DFT-PBEsol predicts that a neutral Al-on-As antisite (site 2 of 3) in Al6PAs5 [Cm] (36-atom cell) (remark: doubtful) has a total spin magnetic moment of the cell of 0.331 μ_B and a maximum site-projected spin moment of 0.026 μ_B.
DFT-PBEsol gives a neutral arsenic vacancy defect (site 1 of 2) in In3PAs2 [P63mc, #186] (supercell of 36 atoms) (remark: doubtful) a total spin magnetic moment of the cell of 0.333 μ_B and a maximum site-projected spin moment of 0.022 μ_B.
r²SCAN+D3(BJ)-ATM gives a phosphorus-for-sulfur substitution (site 1 of 3) in Ba2HfS4 [P21/m, #11] (1/16 substitution) a total spin magnetic moment of the cell of 1 μ_B and a maximum site-projected spin moment of 0.478 μ_B.
vdW-DF2 gives Ga substituting for Ge in Sr2GeO4 [Fddd] (1 in 4) a total spin magnetic moment of the cell of 1 μ_B and a maximum site-projected spin moment of 0.145 μ_B.
DFT-PBEsol gives a cadmium-for-indium substitution (site 3 of 3) in In5Al2As7 [I-4m2, #119] (1/10 substitution) (remark: doubtful) a total spin magnetic moment of the cell of 0.495 μ_B and a maximum site-projected spin moment of 0.058 μ_B.
r²SCAN+rVV10 predicts that a chlorine-for-oxygen substitution (site 6 of 6) in CaLaFeSnO6 [Pc, #7] (1/24 substitution) (remark: not the ground state) has a total spin magnetic moment of the cell of 19 μ_B and a maximum site-projected spin moment of 4.025 μ_B.
DFT-PBEsol gives an iron-for-cobalt substitution in CoNi3B2 [Fmm2, #42] (25% Fe substitution) (remark: doubtful: two programs disagree under PBEsol) a total spin magnetic moment of the cell of 3.518 μ_B.
BEEF-vdW gives a neutral strontium vacancy defect (site 2 of 2) in ordered Sr2NBr0.5I0.5 [R-3m, #166] (supercell of 32 atoms) a total spin magnetic moment of the cell of 1.998 μ_B and a maximum site-projected spin moment of 0.400 μ_B.
DFT-PBEsol predicts that a tellurium-for-chlorine substitution (site 2 of 3) in Na4AgCl5 [C2/m, #12] (1/15 substitution) has a total spin magnetic moment of the cell of 1 μ_B and a maximum site-projected spin moment of 0.411 μ_B.
DFT-r2SCAN gives an arsenic-for-selenium substitution (site 1 of 6) in Cs2ZnP2Se6 [P-1, #2] (1/24 substitution) a total spin magnetic moment of the cell of 1.001 μ_B and a maximum site-projected spin moment of 0.249 μ_B.
DFT-PBEsol gives a boron-for-silicon substitution in Sr2SiCN4 [C2/m, #12] (1/4 substitution) a total spin magnetic moment of the cell of 0.997 μ_B and a maximum site-projected spin moment of 0.270 μ_B.
LDA+U gives W substituting for V in NaCaVO4 [Cmcm] (1 in 4) a total spin magnetic moment of the cell of 1 μ_B and a maximum site-projected spin moment of 0.365 μ_B.
DFT-r2SCAN predicts that an arsenic-for-oxygen substitution in KZn2BO3Br2 [R32, #155] (1/12 substitution) has a total spin magnetic moment of the cell of 1 μ_B and a maximum site-projected spin moment of 0.247 μ_B.
DFT-HSE06 predicts that a neutral K vacancy in KCdFCl2 [P21/m] (30-atom cell) has a total spin magnetic moment of the cell of 1 μ_B.
DFT-PBEsol gives a fluorine-for-sulfur substitution in tolovkite (IrSbS) (1/8 substitution) (remark: doubtful: the moment doesn't fit the electron count, so bands are partly filled on this k-mesh) a total spin magnetic moment of the cell of 0.546 μ_B and a maximum site-projected spin moment of 0.083 μ_B.
TASK gives a phosphorus-for-oxygen substitution (site 5 of 5) in lutetium pyrosilicate [P21/m, #11] (1/28 substitution) a total spin magnetic moment of the cell of 1 μ_B and a maximum site-projected spin moment of 0.368 μ_B.
MS-PBEl predicts that neutral hydrogen at an interstitial site in Ca2MnSbO6 [C2/m, #12] (supercell of 40 atoms) (remark: not the ground state) has a total spin magnetic moment of the cell of 17 μ_B and a maximum site-projected spin moment of 3.958 μ_B.
DFT-r2SCAN predicts that Hf substituting for Ta in TaO2F [Imma] (1 in 8) (remark: doubtful) has a total spin magnetic moment of the cell of 0.335 μ_B and a maximum site-projected spin moment of 0.046 μ_B.
TM predicts that a zirconium-for-zinc substitution in stannite Cu2ZnSiTe4 (1/5 substitution) has a total spin magnetic moment of the cell of 0.000 μ_B and a maximum site-projected spin moment of 0.004 μ_B.
ωB97X predicts that an arsenic-for-tin substitution in Ca6Sn2NF [I4/mmm, #139] (1/6 substitution) (remark: doubtful) has a total spin magnetic moment of the cell of 0.000 μ_B and a maximum site-projected spin moment of 0.000 μ_B.
LDA+U predicts that neutral copper at an interstitial site in BaSr2CrF8 [P-1, #2] (supercell of 36 atoms) has a total spin magnetic moment of the cell of 11 μ_B and a maximum site-projected spin moment of 3.780 μ_B.
r²SCAN+rVV10 predicts that a tantalum-for-silver substitution in silver aluminium sulfide [P3m1, #156] (1/9 substitution) has a total spin magnetic moment of the cell of 3.976 μ_B and a maximum site-projected spin moment of 1.503 μ_B.
DFT-PBEsol gives Li substituting for Hg in Mg3Cd2HgTe6 [P3m1] (1 in 4) (remark: doubtful) a total spin magnetic moment of the cell of 0.488 μ_B and a maximum site-projected spin moment of 0.059 μ_B.
DFT-PBEsol gives Ag substituting for Sr in BaSrTiS4 [P21/m] (1 in 4) a total spin magnetic moment of the cell of 0.998 μ_B and a maximum site-projected spin moment of 0.182 μ_B.